First-principles data

According to GFN1-xTB (tight binding), rhombohedral ordered AlP$_{0.2}$As$_{0.8}$ [R3m] (+1% equibiaxial strain in (0001)) has an energy relative to the unstrained cell of 1.784 meV/atom and a mean in-plane stress, positive in tension of 1.299 GPa. At the PET-OMat-S (machine-learned potential) level, tetragonal Cd$_2$OS [P4/mmm] (-0.5% equibiaxial strain in (110)) shows an energy relative to the unstrained cell of 0.408 meV/atom and a mean in-plane stress, positive in tension of -0.748 GPa. According to PET-OMAD-S (machine-learned potential), monoclinic ordered Ge$_{1.5}$Si$_{1.5}$N$_4$ [C2] (+4.5% equibiaxial strain in (100)) has an energy relative to the unstrained cell of 38.40 meV/atom and a mean in-plane stress, positive in tension of 12.96 GPa. According to PBE+D3(BJ), monoclinic MoSSe$_3$W [Cm] (shear strain of +5.4% between the [010] and [100] directions) has an energy relative to the unstrained cell of 4.545 meV/atom and a shear stress of 1.377 GPa. At the GGA-PBEsol level, monoclinic Al$_3$GaMg$_2$O$_8$ [Cm] (-0.75% [010] uniaxial strain) shows an energy relative to the unstrained cell of 0.314 meV/atom and a uniaxial stress, positive in tension of -1.182 GPa. At the DFT-LDA level, a nanosheet of GeSb$_2$Se$_2$Te$_2$ (uniaxial strain of -2% in the sheet plane, transverse to the shortest primitive vector) shows an energy relative to the unstrained cell of 2.416 meV/atom and a uniaxial stress, positive in tension of -1.921 N/m. According to rigid-ion Morse (force field), rhombohedral Fe$_2$O$_3$ [R$\bar{3}$c] (+3% equibiaxial strain in (0001)) has an energy relative to the unstrained cell of 20.60 meV/atom and a mean in-plane stress, positive in tension of 11.30 GPa. According to MACE-MPA-0 (machine-learned potential), orthorhombic NbO$_6$Pb$_2$Sc [Amm2] (-4.5% (100) biaxial strain, out-of-plane dimension fixed) has an energy relative to the unstrained cell of 44.65 meV/atom and a mean in-plane stress, positive in tension of -12.91 GPa. According to SevenNet-l3i5 (machine-learned potential), hexagonal AuMg$_3$ [P6$_3$/mmc] (+1.6% (0001) biaxial strain, out-of-plane dimension fixed) has an energy relative to the unstrained cell of 4.422 meV/atom and a mean in-plane stress, positive in tension of 2.058 GPa. At the MEAM (force field) level, 14H-CSi (-1.2% equibiaxial strain in (0001)) shows an energy relative to the unstrained cell of 5.239 meV/atom and a mean in-plane stress, positive in tension of -6.822 GPa. According to PET-MAD-S 1.6 (machine-learned potential), Pb4TeSe3 [Pm-3m] (-3.6% uniaxial strain along [111]) has an energy relative to the unstrained cell of 3.944 meV/atom and a uniaxial stress, positive in tension of -1.096 GPa. According to MACE-MPA-0 (machine-learned potential), orthorhombic CuRh [Pmma] (ε = +2.4% along [010], all other strain components zero) has an energy relative to the unstrained cell of 5.487 meV/atom and a uniaxial stress, positive in tension of 5.296 GPa. At the rev-vdW-DF2 level, orthorhombic AsPSnZn [Pmm2] (-1% [010] uniaxial strain) shows an energy relative to the unstrained cell of 1.262 meV/atom and a uniaxial stress, positive in tension of -1.004 GPa. According to GGA-PBE, monoclinic CdO$_3$Sn [Cm] (-1% equibiaxial strain in (100)) has an energy relative to the unstrained cell of 2.793 meV/atom and a mean in-plane stress, positive in tension of -3.204 GPa. According to GGA-PBEsol, hexagonal CoMoRe$_6$ [P$\bar{6}$m2] (+1% equibiaxial strain in (11$\bar{2}$0)) has an energy relative to the unstrained cell of 5.259 meV/atom and a mean in-plane stress, positive in tension of 5.898 GPa. At the r²SCAN level, monoclinic ordered AlAs$_{0.875}$Sb$_{0.125}$ [Pm] (-2.4% [010] uniaxial strain) shows an energy relative to the unstrained cell of 5.123 meV/atom and a uniaxial stress, positive in tension of -2.906 GPa. At the PET-MAD-S 1.6 (machine-learned potential) level, B2 TiZn [Pm-3m] (+0.8% biaxial strain in the (001) plane) shows an energy relative to the unstrained cell of 0.219 meV/atom and a mean in-plane stress, positive in tension of 0.338 GPa. According to PET-OMat-S (machine-learned potential), tetragonal Mo$_3$P [I$\bar{4}$2m] (-1.5% [001] uniaxial strain) has an energy relative to the unstrained cell of 2.581 meV/atom and a uniaxial stress, positive in tension of -3.895 GPa. At the GFN1-xTB (tight binding) level, orthorhombic Al$_3$As$_2$InP$_2$ [Pmm2] (+1.5% equibiaxial strain in (010)) shows an energy relative to the unstrained cell of 3.380 meV/atom and a mean in-plane stress, positive in tension of 1.655 GPa. At the GGA-PBE level, tetragonal PbSn$_4$Te$_5$ [I4/mmm] (+2% [100] uniaxial strain) shows an energy relative to the unstrained cell of 2.089 meV/atom and a uniaxial stress, positive in tension of 0.988 GPa. According to GGA-PBEsol, tetragonal ordered Ge$_{2.5}$Si$_{0.5}$N$_4$ [I$\bar{4}$] (+0.5% equibiaxial strain in (001)) has an energy relative to the unstrained cell of 0.348 meV/atom and a mean in-plane stress, positive in tension of 1.312 GPa. According to PET-OMat-S (machine-learned potential), LuAu3Al7 [R-3c] (-0.5% uniaxial strain along [11-20]) has an energy relative to the unstrained cell of 0.197 meV/atom and a uniaxial stress, positive in tension of -0.699 GPa. According to CHGNet 0.3.0 (machine-learned potential), SiO2 [P6222] (+4.5% uniaxial strain along [1-100]) has an energy relative to the unstrained cell of 9.568 meV/atom and a uniaxial stress, positive in tension of 5.117 GPa. According to PET-OMat-S (machine-learned potential), rhombohedral ordered PbS$_{0.75}$Se$_{0.25}$ [R$\bar{3}$m] (-2% equibiaxial strain in (0001)) has an energy relative to the unstrained cell of 4.346 meV/atom and a mean in-plane stress, positive in tension of -1.281 GPa.